WTi5 [R32] by MACE-MPA-0 (machine-learned potential) → C11 109.8 GPa, C12 167.9 GPa, C13 120.2 GPa, C33 207.8 GPa, C44 33.31 GPa
AlBP2 [P-4m2], at p = 4 GPa by PET-MAD-S 1.6 (machine-learned potential) (remark: without LO-TO splitting) → highest Γ-point phonon frequency 706 cm^-1
Ti2CuAl [Amm2] by vdW-DF3-opt2 → density of states within about 0.2 eV of the Fermi energy 1.230 states/eV per atom, average Fermi velocity 1.895 10⁵ m/s
MgHg5Se4Te2 [P31m] by DFT (PBEsol) → arithmetic mean of the Voigt and Reuss shear moduli 13.11 GPa, Young's modulus E in the Hill approximation 35.91 GPa, C11 63.94 GPa, C12 40.24 GPa, C13 32.54 GPa, C33 76.73 GPa
RuIrNiAl3 [P4mm] by DFT (LDA) → density of states within about 0.2 eV of the Fermi energy 0.268 states/eV per atom
ordered Mg0.75Zn0.25S [R-3m] by DFT (LDA) → calculated E_gap 1.48 eV
K2YO6I [Fm-3m], ε_biax = +2% in the (001) plane by DFT (PBEsol) → lowest ω_opt(Γ) (< 0 if imaginary) 100.4 cm^-1
SrVF6 [R-3m], ε_biax = +1% in the (11-20) plane by DFT (PBEsol) → max. atomic spin moment ms 0.813 Bohr magnetons, strain energy Es 0.413 meV per atom, average in-plane stress (tensile positive) 0.484 GPa
HfTiAgCu [P4mm] by DFT (PBEsol) → mean atomic volume 16.4 Å3/atom
ScNb2Al4 [I4/mmm] by hybrid DFT (HSE06) → density of states within about 0.2 eV of the Fermi energy 0.267 states/eV per atom
LaY3Se8 [Cm] by DFT (PBEsol) → formation energy per atom -1.60 eV/atom
RaCaSe2 [R-3m], with the lattice vectors of RaPbSe2 by AK13 → calculated E_gap 3.77 eV
AgZn2InO4 [I-42m], -1% axial strain in the [110] direction by r²SCAN+D4+SOC → mean atomic volume 13.6 Å3/atom
Pb2Zn2Se3Te [Cm] by optPBE-vdW → calculated E_gap 0.77 eV
CaLa2YRu [P4/mmm] by MACE-MPA-0 (machine-learned potential) → arithmetic mean of the Voigt and Reuss shear moduli 19.28 GPa, Young's modulus E in the Hill approximation 50.79 GPa, C11 79.22 GPa, C12 30.45 GPa, C13 29.13 GPa, C33 81.18 GPa
La2AlSi2 [Immm] by hybrid DFT (HSE06) → mean atomic volume 23.4 Å3/atom
BePb3Sn2Te6 [C2/m] by DFT (r2SCAN) → ρ 7.051 g cm⁻³, average nearest-neighbour interatomic distance 2.932 Å, lattice constant a 19.69 Å, b-axis lattice constant 4.537 Å, c 9.072 Å, β (conventional cell) 108.3 °
Au2InAlS2Se2 [C2], -3% biaxial strain in the (010) plane by DFT (PBEsol) (remark: doubtful: two programs disagree under PBEsol) → calculated E_gap 1.64 eV
Eu2FeH6 [Fm-3m] by PBEsol+U → max. atomic spin moment ms 6.835 Bohr magnetons
K2AuCuS2 [C2/m] by DD-RSH-CAM → calculated E_gap 3.48 eV
V2SSeTe2 [R3m], on the lattice of Zr2SSeTe2 by hybrid DFT (HSE06) → net magnetic moment μ 0.34 μ_B/atom
BaPdZnGa [R3m] by SCAN+rVV10 → density of states within about 0.2 eV of the Fermi energy 0.462 states/eV per atom, average Fermi velocity 6.104 10⁵ m/s
KYPo2 [P63/mmc] by LDA+SOC → calculated minimum vertical band gap 0.770 eV
Sc4In2CN [P-3m1] by PET-MAD-S 1.6 (machine-learned potential) → lowest ω_opt(Γ) (< 0 if imaginary) 60.62 cm^-1